compound & symmetry & case & method & remark & result \\
\hline
Sr$_{2}$TeSeO$_{6}$ & Pm, no. 6 & - & DFT (PBEsol) & - & hole effective mass (harmonic mean over directions) 0.833 m_0 \\
Cs$_{6}$CuAgO$_{2}$ & P-6m2, no. 187 & -0.5% biaxial strain parallel to (0001) & DFT (PBEsol) & doubtful & hole effective mass (harmonic mean over directions) 1.315 m_0 \\
CdZn5S5Se & P3m1 & - & DFT (PBE) & - & hole effective mass (harmonic mean over directions) 0.418 m_0; G$_{H}$ 27.96 GPa; VRH Young's modulus 73.11 GPa; elastic stiffness c11 101.8 GPa; elastic stiffness c12 46.77 GPa \\
Sc$_{2}$GaAlO$_{6}$ & R3, no. 146 & - & DFT (PBEsol) & - & hole effective mass (harmonic mean over directions) 1.584 m_0 \\
GeBi$_{3}$SbTe$_{7}$ & P3m1, no. 156 & - & DFT (PBEsol) & - & hole effective mass (harmonic mean over directions) 0.065 m_0 \\
Ga$_{2}$AlN$_{3}$ & P3m1, no. 156 & shear strain of +4.5% between the [1-100] and [0001] directions & GLLB-SC & - & hole effective mass (harmonic mean over directions) 0.535 m_0 \\
Ge$_{2}$ZrSiO$_{6}$ & Amm2, no. 38 & - & r2SCAN meta-GGA & - & hole effective mass (harmonic mean over directions) 0.874 m_0 \\
Cs2AgInCl6 double perovskite & Fm-3m & - & DFT (PBE) & doubtful & hole effective mass (harmonic mean over directions) 0.715 m_0 \\